When the neutral B interstitial (B_i) in zirconium tantalum niobium nitride Zr2TaNbN4 in P3m1 (32 atoms per supercell, pure elements as reference) is calculated with r2SCAN, the E_f is 4.2 eV. We ran MS-B86bl on the (1 1 0) surface of Mo-Ir-Al compound MoIr3Al2 in P4/mmm (12.2 Å slab) and found that its work function φ is 4.8 eV. We ran r2SCAN+rVV10 on the (1 0 0) surface of strontium magnesium palladium germanide SrMgPdGe2 in I-4m2 (8.6 Å slab) and found that its work function φ is 3.6 eV. We ran AM05 on Cu3 P1 S1 Se3 in Cm and found that its calculated max. energy gap near E_F is 0.260 eV and its calculated energy gap between occupied and unoccupied states is 0.260 eV. We ran HISS on the (110) surface of Rb2Ni3S4 in Fmmm (5.0 Å film) and found that its IP is 3.4 eV. When a substitutional Sc impurity at the Ba site (ScBa) in barium lanthanum ruthenium oxide Ba2LaRuO6 in R-3 (1 out of 6) is calculated with HSE12 (remark: not the ground state; doubtful), the calculated max. energy gap near E_F is 1.078 eV. When the (1 1 0) surface of Mg-Sc-Zr compound MgScZr2 in P4mm (11.1 Å slab) is calculated with r2SCAN+SOC, the work function φ is 3.5 eV. We ran LDA on a neutral vacant Mg site (VMg) (4-fold site) in magnesium palladium oxide Mg2PdO4 in Imma (56-atom supercell) (remark: doubtful: the moment doesn't fit the electron count, so bands are partly filled on this k-mesh) and found that its net spin magnetic moment per cell is 1.705 μB and its max. atomic spin moment m_s is 0.326 μB. We ran HISS on the (10-10) surface of nickel lead fluoride NiPbF6 in R-3 (6.0 Å slab) and found that its electron affinity χ is 6.5 eV. When the Pd-Au-Al compound PdAu3Al in C2/m is calculated with r2SCAN+D3(BJ)-ATM, the DOS within ~0.2 eV of E_F is 0.272 states/eV per atom. Experimentally, YScO3 (phase not stated) has a band gap of 5.8 eV (film, co-sputtered on Ge). We ran HSE03+SOC on the (10-11) surface of YScO3 in R-3 (13.6 Å film) and found that its calculated band gap is 4.1 eV. When a substitutional Fe impurity at the Cr site (FeCr) in Cr-Al compound CrAl3 in I4/mmm (1 out of 8) is calculated with PBEsol, the substitutional energy is -0.2 eV.